Simulation summary

* Ta3TeI7 (space group P63mc): the study of doping limits (r2SCAN+rVV10, against HSE06's band edges) n-type doping limit below the conduction band minimum -0.13 eV, lowest Fermi level attainable by p-type doping, referenced to the VBM -0.06 eV
* MgCN2 (space group No. 166): the study of doping limits (r2SCAN, against HSE06's band edges) n-type doping limit below the conduction band minimum 0.84 eV, lowest Fermi level attainable by p-type doping, referenced to the VBM 1.18 eV, larger of the doping-limit offsets E_C − E_lim(n) and E_lim(p) − E_V 1.18 eV
* Ho2O2Se (space group P-3m1): the study of doping limits (r2SCAN, against HSE06's band edges) n-type doping limit below the conduction band minimum -0.56 eV, lowest Fermi level attainable by p-type doping, referenced to the VBM -0.54 eV
* BaZn(CN2)2 (space group No. 61): the study of doping limits (r2SCAN+rVV10, against HSE06's band edges) n-type doping limit below the conduction band minimum 1.44 eV, lowest Fermi level attainable by p-type doping, referenced to the VBM 1.02 eV
* BaZrO3 (space group No. 194): the study of doping limits (r2SCAN, against HSE06's band edges) n-type doping limit below the conduction band minimum 0.04 eV, lowest Fermi level attainable by p-type doping, referenced to the VBM 1.10 eV, lower of the two doping limits, each measured into the gap from its band edge 0.04 eV
* KNdTe4 (space group P4/nbm): the study of doping limits (r2SCAN, against HSE06's band edges) n-type doping limit below the conduction band minimum 0.34 eV, lowest Fermi level attainable by p-type doping, referenced to the VBM -1.06 eV
* LiGe2N3 (space group No. 36): the study of doping limits (r2SCAN, against HSE06's band edges) n-type doping limit below the conduction band minimum 0.49 eV, lowest Fermi level attainable by p-type doping, referenced to the VBM 1.55 eV, larger of the doping-limit offsets E_C − E_lim(n) and E_lim(p) − E_V 1.55 eV
* Cu2HgGeTe2S2 (space group Fmm2): the study of doping limits (r2SCAN, against HSE06's band edges) n-type doping limit below the conduction band minimum 0.071 eV, lowest Fermi level attainable by p-type doping, referenced to the VBM -0.11 eV
* Ca4Te3S (space group P4/mmm): the study of doping limits (r2SCAN+rVV10, against HSE06's band edges) n-type doping limit below the conduction band minimum -0.85 eV, lowest Fermi level attainable by p-type doping, referenced to the VBM -0.18 eV, lower of the two doping limits, each measured into the gap from its band edge -0.85 eV
* Ca2ZnP2 (space group No. 36): the study of doping limits (r2SCAN, against HSE06's band edges) n-type doping limit below the conduction band minimum 0.12 eV, lowest Fermi level attainable by p-type doping, referenced to the VBM -0.12 eV, lower of the two doping limits, each measured into the gap from its band edge -0.12 eV
* MgSb4Se7 (space group No. 164): the study of doping limits (r2SCAN+rVV10, against HSE06's band edges) n-type doping limit below the conduction band minimum 0.35 eV
* MnGaSi (space group I4mm): the study of doping limits (r2SCAN, against HSE06's band edges) n-type doping limit below the conduction band minimum 0.42 eV, lowest Fermi level attainable by p-type doping, referenced to the VBM 1.40 eV, larger of the doping-limit offsets E_C − E_lim(n) and E_lim(p) − E_V 1.40 eV
* Ga2GeSe (space group No. 122): the study of doping limits (r2SCAN, against HSE06's band edges) n-type doping limit below the conduction band minimum 0.14 eV, lowest Fermi level attainable by p-type doping, referenced to the VBM 0.14 eV
* Na2PtSe2 (space group No. 36): the study of doping limits (r2SCAN, against HSE06's band edges) n-type doping limit below the conduction band minimum 0.26 eV
* Sn2Sb2Se5 (space group No. 164): the study of doping limits (r2SCAN+rVV10, against HSE06's band edges) n-type doping limit below the conduction band minimum 0.31 eV, lowest Fermi level attainable by p-type doping, referenced to the VBM -0.01 eV, lower of the two doping limits, each measured into the gap from its band edge -0.01 eV
* AgSbSe (space group Pnma): the study of doping limits (r2SCAN+rVV10, against HSE06's band edges) n-type doping limit below the conduction band minimum 0.28 eV, lowest Fermi level attainable by p-type doping, referenced to the VBM -0.55 eV